First-principles data

tetragonal Pb2HgS3 (I4/mmm, #139) by MACE-MPA-0 (machine-learned potential) → average volume per atom 26.2 Å^3/atom
monoclinic AuAgBr5 (C2/m, #12), -1.6% (100) biaxial strain by rev-vdW-DF2 → average volume per atom 31.1 Å^3/atom